First-principles data

| Crystal | Space group | System | Method | Density of states N(E) averaged over approximately E_F ± 0.4 eV [states/eV per atom] |
|---|---|---|---|---|
| Ir4SeO7 | P1 | far pair | HSE | 0.368 |